| crystal | symmetry | method | remark | result |
|---|---|---|---|---|
| LaBi2Cu2O4Se2 | I4/mmm | r²SCAN+rVV10 | metallic, and in good metals electrons carry most of the heat | bulk over shear modulus 1.94; longitudinal sound speed 3.93 km/s; transverse sound speed 2.17 km/s; mean sound speed 2.42 km/s; Debye temperature 278 K; minimum lattice thermal conductivity 0.69 W/(m K) |
| Zr2Rh2Ag | P4/mbm | r²SCAN | - | mean interband ε2 from 800 to 2500 nm 40 |